DFT results

According to RPBE, the (10-10) face of BiTe2Tl (R-3m, rhombohedral) (d_slab = 6.6 Å) has an ionization potential of 4.19 eV.
According to LDA, the (110) face of beta-O7Si2Y2 (d_slab = 5.4 Å) has an ionization potential of 6.31 eV.